Calculated properties

1. rhombohedral FeY<sub>6</sub>O<sub>12</sub> (R-3): MACE-MPA-0 (machine-learned potential) bulk modulus 131 GPa
2. monoclinic TaLaBa<sub>2</sub>O<sub>6</sub> (C2/m), +1% uniaxial strain along [100], other dimensions held: r2SCAN energy relative to the unstrained cell 0.876 meV/atom, uniaxial stress, positive in tension 2.097 GPa
3. triclinic C<sub>17</sub>H<sub>22</sub>B<sub>10</sub> (P-1), at 0.5 GPa: rVV10 lowest optical phonon at the zone centre (negative if imaginary) 47.38 cm⁻¹
4. monoclinic Co<sub>2</sub>Ti<sub>3</sub>ZrSi<sub>2</sub> (Pm): PET-OMat-S (machine-learned potential) formation energy -0.59 eV per atom
5. chalcopyrite ZnGeAs2 (I-42d), at 0.5 GPa: LDA bulk modulus 78 GPa
6. monoclinic Sn<sub>4</sub>Ag<sub>2</sub>Co (C2/m): r2SCAN volume 21.2 Å³ per atom
7. tetragonal silver bismuth disulfide (AgBiS<sub>2</sub>) (P4mm): GAM (remark: without LO-TO splitting) highest zone-center phonon frequency 312 cm⁻¹
8. rhombohedral VNb<sub>2</sub>N<sub>3</sub> (R32), +1.6% uniaxial strain along [1-100]: r2SCAN lattice constant c 8.393 Å, density 7.537 g/cm³, mean distance to the nearest neighbour 2.165 Å, shortest distance from V to its first shell of neighbours 2.167 Å, longest distance from V to its first shell of neighbours 2.191 Å, mean transverse strain -0.361 %
9. CdSnO2 (Pmm2): HISS computed smallest direct gap 1.501 eV, hole mass (harmonic mean over directions) 0.514 m_e
10. 33R-SiC (R3m), at 8 GPa: PBEsol mean electron effective mass 0.47 electron masses [lab value: SiC (phase not stated) at ambient pressure: electron mass = 0.6 m_e (mean value)]
11. monoclinic Pb<sub>6</sub>S<sub>2</sub>SeTe<sub>3</sub> (C2/m): MN12-SX onset of strong absorption (10 per μm) 2.009 eV, reflectance at 589 nm 49.19 %, refractive index at 589 nm 5.605, extinction coefficient at 589 nm 0.704, refractive index at 193 nm 0.821, extinction coefficient at 193 nm 1.673
12. tetragonal Sn<sub>3</sub>CdO<sub>4</sub> (I4mm), at 4 GPa: MACE-MPA-0+D3(BJ) (machine-learned potential) volume 15.8 Å³ per atom